Computed values

DFT-PBEsol predicts that tetragonal CrPd2Ag (P4/mmm) has a lowest q = 0 optical phonon frequency ν_opt (minus sign if imaginary) of 133.4 cm-1.
EAM (force field) gives orthorhombic Ti2Co3Al (Cmmm) a lowest q = 0 optical phonon frequency ν_opt (minus sign if imaginary) of -71.05 cm-1.
PET-OMat-S (machine-learned potential) predicts that CuScSnSe4 (Imma) has a lowest q = 0 optical phonon frequency ν_opt (minus sign if imaginary) of 46.00 cm-1.
SevenNet-0 (machine-learned potential) predicts that orthorhombic HfNiSi2 (Pmn2_1) has a lowest q = 0 optical phonon frequency ν_opt (minus sign if imaginary) of 83.77 cm-1.
DFT-PBEsol predicts that tetragonal Ta8N (P4_2/mnm) has a lowest q = 0 optical phonon frequency ν_opt (minus sign if imaginary) of 61.68 cm-1.
PET-OMat-S (machine-learned potential) predicts that AuZn5 (P21/m) has a lowest q = 0 optical phonon frequency ν_opt (minus sign if imaginary) of 31.72 cm-1.
DFT-PBEsol predicts that rhombohedral Mg6SnSSe6 (R3m) has a lowest q = 0 optical phonon frequency ν_opt (minus sign if imaginary) of 42.41 cm-1.
PET-OMat-S (machine-learned potential) predicts that orthorhombic Zr2Ti2Hg (Cmmm) has a lowest q = 0 optical phonon frequency ν_opt (minus sign if imaginary) of 58.64 cm-1.
MACE-MPA-0+D3(BJ) (machine-learned potential) gives orthorhombic SnClF3 (Cmcm) (at 4 GPa) a lowest q = 0 optical phonon frequency ν_opt (minus sign if imaginary) of 25.01 cm-1.
DFT-PBEsol gives orthorhombic Pd2PtAuZn (Cmcm) a lowest q = 0 optical phonon frequency ν_opt (minus sign if imaginary) of 75.61 cm-1.
MACE-MPA-0+D3(BJ) (machine-learned potential) predicts that monoclinic Ca2SiSe4 (P2_1/m) has a lowest q = 0 optical phonon frequency ν_opt (minus sign if imaginary) of -58.20 cm-1.
MACE-MPA-0 (machine-learned potential) predicts that orthorhombic Li5AgCu (Imm2) has a lowest q = 0 optical phonon frequency ν_opt (minus sign if imaginary) of 26.71 cm-1.
PET-OMAD-S (machine-learned potential) gives tetragonal Y2Cu4Pb5 (I4/mmm) a lowest q = 0 optical phonon frequency ν_opt (minus sign if imaginary) of -41.49 cm-1.
DFT-PBEsol gives MnNi3Al2 (P4/mmm) a lowest q = 0 optical phonon frequency ν_opt (minus sign if imaginary) of 140.8 cm-1.
PET-OMat-S (machine-learned potential) gives cubic Ru5Ni3 (Im-3m) a lowest q = 0 optical phonon frequency ν_opt (minus sign if imaginary) of -189.3 cm-1.
SevenNet-0 (machine-learned potential) gives Ga5Al3N4P4 (R3m) a lowest q = 0 optical phonon frequency ν_opt (minus sign if imaginary) of 38.11 cm-1.